First-principles data

An ordered monolayer of the carboxylic acid C13H26O2 (R-COOH → RCOO* + H*, R = dodecyl, H* on a surface anion) on adsorbate-free GaN(10-10) (molecular coverage 3.04 nm⁻², 1 per periodic cell) was studied in BEEF-vdW on rev-vdW-DF2 geometries (remark: this kind of calculation missed its lab check; such changes were mostly too negative), where its change in work function on coating (the step in the vacuum level, with no band bending) equals -1.17 eV.
Co on Ga's site in Ga7AlAs8 (F-43m) (an ordered alloy, on the 4a site with 4 As neighbours at a mean 2.46 Å, in the growth that favours it most, with chemical potentials relative to the elements of -0.17 eV for Co and -0.56 eV for Ga) was studied in r²SCAN with HSE06 band edges (remark: not checked against measurements), where its formation energy with Fermi level at valence band top (charge 0) equals 1.42 eV, its formation energy with Fermi level at valence band top (charge -1) equals 1.64 eV, its formation energy with Fermi level at valence band top (charge -2) equals 3.31 eV and its formation energy with Fermi level in mid gap equals 0.90 eV.